Simulation summary

compound & case & functional & remark & interlayer binding energy per unit area for the AbC AcB stacking [meV/Å²] & E$_{b}$ for sliding out of AbC AcB stacking [meV per unit cell] & area-normalized sliding barrier from AbC AcB stacking [meV/Å²] & E$_{b}$ for sliding out of AbC BaC stacking [meV per unit cell] & maximum restoring shear stress for interlayer sliding away from AbC AcB stacking [MPa] \\
\hline
ZrSSe(Se-Zr-S)/ZrSe$_{2}$ on sliding AbC AcB → AbC BaC, ZrSSe on top and its atoms listed from the bottom & site order bottom to top, uppercase = anion, coherently strained layers & r²SCAN+rVV10 & not checked against measurements & 16.63 & 13.93 & 1.137 & 12.32 & 258 \\